First-principles data

Calculations on the cyclo[CH2CH2CH2CH2CH2CH2CH2CH] surface species on ruthenium (0001) with rev-vdW-DF2 (remark: this method missed its lab check) yield a formation energy referenced to gas-phase CH4 and H2 of 5.08 eV.